DFT results

crystal  space group  system  theory  remark  result
freestanding 2H-WSe2 (monolayer, 2% biaxial compressive strain) with one W interstitial inside the sheet  -  -  HSE  the same atoms are lower as another defect; such sites, shapes and spins missed their lab check  net spin moment (charge +2) 0.0 μB; net spin moment (charge +1) 1 μB; net spin moment (charge 0) 0.0 μB; net spin moment (charge -1) 1 μB; net spin moment (charge -2) 0.0 μB
amorphous HfO2 with 6.7 F per nm²  -  reaction HfH2* + 2 F* → Hf vacancy + HfH2F2(g) at a top Hf atom (originally bonded to 5 F and 1 O), 1.19 nm² cell  ωB97M-V//r2SCAN+rVV10  not checked against measurements; one patch of a glass that a learned potential made; the surface is metastable, as it has a lower form  desorption energy of the etch product 4.62 eV
clean Si(100)-p(2×2) surface with asymmetric dimers  -  Cl atom (bonded to Zr; one of 2 alike) of intact adsorbed ZrCl4, 0.85 nm⁻² coverage  r2SCAN ΔSCF on r2SCAN+rVV10 geometries  its lab check passed, but had no case like this; partly dissociated, with a bond stretched by over 18%; at best metastable, as a reacted form is lower  core-level Cl 2p3/2 binding energy (from the vacuum level of the adsorbate-free surface, calibrated to one measured line) 203.14 eV
reaction MoH2Cp2(g) + Si2H6(g) → MoSi2(s) + CpH(g) + 5/2 C2H2(g) + 7/2 H2(g)  -  -  rev-vdW-DF2  this method missed its lab check, putting depositions too far uphill  electronic reaction energy 3.55 eV; reaction free energy with each gas at 1 bar (200 °C) -0.02 eV; reaction free energy with each gas at 1 bar (300 °C) -0.70 eV; reaction free energy with each gas at 1 bar (400 °C) -1.38 eV
gas-phase ion-pair formation e⁻ + WCpH → WH⁺ + Cp⁻ + e⁻  -  -  B2GP-PLYP-D3(BJ)//ωB97X-D3(BJ)  not checked against measurements  thermochemical threshold energy at 0 K 10.52 eV
cyclo[C(CC)CCHCHCH](a) → CCHCHCHCCC(a) step on a CoAl(110) slab with mixed Al–Co termination  -  -  RPBE//rev-vdW-DF2  not checked against measurements  reaction energy (each species adsorbed separately) 0.20 eV
Si0.5Ge0.5(100)-(2×1), with one H on each dimer atom  -  etch step (*Ge)(*GeH)(*Si)SiH + HCl(g) → (*GeH)(*Si)SiHCl + *GeH (HCl breaking the Si-Ge back bond), at the Si that starts bonded to H at 1.49, Si at 2.36, Ge at 2.40 and Ge at 2.45 Å, whose 2.40 Å bond breaks, 1.22 nm² cell  transition-state theory on RPBE//r2SCAN+rVV10  r2SCAN+rVV10 missed its lab check on barriers; a lower path may exist; one random arrangement of the alloy  log10 of the rate of crossing the barrier in s⁻¹ (from the gas at 1 Torr, per free site, 25 °C) -25.8; log10 of the rate of crossing the barrier in s⁻¹ (from the gas at 1 Torr, per free site, 250 °C) -13.3; log10 of the rate of crossing the barrier in s⁻¹ (from the gas at 1 Torr, per free site, 600 °C) -6.6
Pt2Al3  No. 164  vacancy on the platinum sublattice (VPt)  RPBE + dilute-defect thermodynamics with r2SCAN vibrations  the same calculation in r2SCAN missed its lab check on diffusion in compounds  log10 of the equilibrium concentration per lattice site at 400 °C (stoichiometric crystal) -10.2; log10 of the equilibrium concentration per lattice site at 400 °C (0.2 at.% excess Al) -4.8; log10 of the equilibrium concentration per lattice site at 400 °C (0.2 at.% excess Pt) -17.5